Simulation summary

1. tetragonal intermetallic Ta2VW3(110) (P4/mmm), 8.9 Å thick: mBEEF (remark: doubtful: it includes the strain energy of another functional's geometry) surface formation energy 2.97 J/m2
2. tetragonal intermetallic Fe2PtNi(100) (I4/mmm), 5.5 Å thick: HSE06 (remark: doubtful: it includes the strain energy of another functional's geometry) surface formation energy 2.03 J/m2
3. orthorhombic intermetallic Ni5Al(001) (Pmmn), 9.9 Å thick: PBEsol surface formation energy 2.55 J/m2
4. vacancy-ordered double perovskite Rb2HfCl6(111) (Fm-3m), 11.7 Å thick: HSE06 surface formation energy 0.05 J/m2
5. orthorhombic Hf2ZrIrAu2Al3(010) (Amm2), 5.8 Å thick: r2SCAN surface formation energy 2.07 J/m2
6. hexagonal intermetallic Sc3RhAl3Sn2(10-10) (P-62m), 6.0 Å thick: r2SCAN+D3(BJ)+SOC surface formation energy 1.39 J/m2
7. tetragonal intermetallic TaPd5Zn4(110) (P4/mmm), 4.0 Å thick: PET-MAD-S 1.6 (machine-learned potential) surface formation energy 1.64 J/m2
8. monoclinic Sr2AlGeP(010) (P2_1/m), 16.9 Å thick: PBEsol surface formation energy 0.85 J/m2
9. MgAu6Zn5 (Immm), (001) surface, 6.6 Å film: r2SCAN surface formation energy 0.93 J/m2
10. LaPdSn (P-62m), (10-10) surface, 19.7 Å film: r2SCAN+SOC surface formation energy 1.12 J/m2
11. NiCu2Sn4 (C2/m), (010) surface, 10.3 Å film: r2SCAN surface formation energy 0.86 J/m2
12. Ti5NbCo4 (P4/mmm), (110) surface, 8.3 Å film: BEEF-vdW (remark: doubtful: it includes the strain energy of another functional's geometry) surface formation energy 1.98 J/m2
13. tetragonal intermetallic Ti5WCo4(110) (P4/mmm), 8.5 Å thick: PBEsol surface formation energy 2.25 J/m2
14. In3GaPSb3 (R3m), (11-20) surface, 4.4 Å film: HISS (remark: doubtful: it includes the strain energy of another functional's geometry) surface formation energy 0.41 J/m2
15. orthorhombic TiCo2NiSi2 (titanium cobalt nickel silicide) (Pmn2_1), (100) surface, 7.2 Å thick: HSE06 (remark: doubtful: it includes the strain energy of another functional's geometry) surface formation energy 2.40 J/m2
16. hexagonal PdTe(10-10), 3.6 Å thick: PET-OMat-S (machine-learned potential) surface formation energy 0.30 J/m2